When IrSr₃O₆ (P2₁/c) is calculated with DFT (r2SCAN), the stiffness coefficient c46 is 9.0 GPa.